Computed values

We ran DFT-r2SCAN on Cu6Al intermetallic (R-3) and found that its elastic constant C11 is 261 GPa, its elastic constant C12 is 117 GPa, its elastic constant C13 is 80.9 GPa, its elastic constant C33 is 284 GPa, its elastic constant C44 is 38.5 GPa and its elastic constant C14 is 29.2 GPa.
When Mg10AuBi4 intermetallic (I4/m) is calculated with r2SCAN+rVV10, the hyperbolic window width is 0.00 eV and the ⟨ε_2^inter⟩ (800–2500 nm) is 5.2.
When BiMn2PaO8 (bismuth manganese protactinium oxide) (I-4m2) is calculated with r2SCAN+U, the calculated bandgap is 0.95 eV.
When CuTi8N4 (copper titanium nitride) (C2/m) is calculated with DFT-r2SCAN, the 3d orbital population per Cu atom (occupied states) is 9.7, the occupied Cu 3d band centre relative to E_F is -2.77 eV, the 3d orbital population per Ti atom (occupied states) is 2.7, the occupied Ti 3d band centre relative to E_F is -2.15 eV, the 2p orbital population per N atom (occupied states) is 4.1 and the occupied N 2p band centre relative to E_F is -5.44 eV.
We ran r2SCAN+rVV10 on K3LaU2Te6 (potassium lanthanum uranium telluride) (C2/m) and found that its magnitude of m_s(U) with SOC is 2.65 μB.
When MoPd2Ge3 (molybdenum palladium germanide) (Pmc21) is calculated with DFT-r2SCAN, the ħω_p (intraband, unscreened) is 3.20 eV, the lowest of the three principal unscreened plasma energies is 2.23 eV, the lowest plasmon energy ħω_pl is 18.93 eV, the solar absorptance α_s (opaque) is 49 %, the T_lum (film thickness 10 nm) is 22 % and the hyperbolic window width is 0.00 eV.
When C9H13N5O3 (P-1) is calculated with r2SCAN+rVV10, the electron effective mass for density of states calculations is 7.3 mₑ, the effective DOS N_c (T = 300 K) is 5e+20 cm⁻³, the E_CB2 − E_CB1 is 0.26 eV, the effective hole mass is 13 mₑ, the DOS effective mass m*_DOS (holes) is 9.8 mₑ and the effective density of states in the valence band at 300 K is 7.7e+20 cm⁻³.
We ran r2SCAN+rVV10 on C11H17NO6 (P21) and found that its Bader volume averaged over C sites is 7.1 Å³, its Bader volume averaged over H sites is 6.2 Å³, its Bader volume averaged over O sites is 15.2 Å³ and its Bader volume averaged over N sites is 10.3 Å³.